{"compound": "Ti2TaIr", "space_group": "P42/mmc", "method": "LDA", "formation energy per atom [eV atom⁻¹]": -0.58}
{"compound": "AgAu₂Cu", "space_group": "Immm, orthorhombic", "method": "r2SCAN+rVV10", "remark": "doubtful: it includes the strain energy of another functional's geometry", "formation energy per atom [eV atom⁻¹]": -0.03}
{"compound": "MoZn₅", "space_group": "Cmmm, orthorhombic", "method": "MACE-MPA-0 (machine-learned potential)", "formation energy per atom [eV atom⁻¹]": 0.04}
{"compound": "AgCdCl₆NaPb", "space_group": "R3, rhombohedral", "method": "GGA-PBEsol", "formation energy per atom [eV atom⁻¹]": -1.14}
{"compound": "Ag₂AlLa", "space_group": "R-3m, rhombohedral", "method": "r²SCAN", "formation energy per atom [eV atom⁻¹]": -0.30}
{"compound": "Al₂IrPt", "space_group": "I-4m2, tetragonal", "method": "r2SCAN+rVV10", "formation energy per atom [eV atom⁻¹]": -0.78}
{"compound": "As₄Ga₂SnZn", "space_group": "I-42m, tetragonal", "method": "SCAN", "remark": "doubtful: it includes the strain energy of another functional's geometry", "formation energy per atom [eV atom⁻¹]": -0.29}
{"compound": "Hg₅Se₄Te₂Zn", "space_group": "P3m1, trigonal", "method": "LDA", "formation energy per atom [eV atom⁻¹]": -0.19}
{"compound": "Au₂Hf", "space_group": "I4/mmm, tetragonal", "method": "r²SCAN", "formation energy per atom [eV atom⁻¹]": -0.60}
{"compound": "N₃Sb₂Ta", "space_group": "P4/mmm, tetragonal", "method": "MS1", "formation energy per atom [eV atom⁻¹]": 0.71}
{"compound": "Lu₂NbSe₈Ta", "space_group": "C2, monoclinic", "method": "PET-OMat-S (machine-learned potential)", "formation energy per atom [eV atom⁻¹]": -1.03}
{"compound": "RbSr2TlI6", "space_group": "R3", "method": "HSE06", "formation energy per atom [eV atom⁻¹]": -1.69}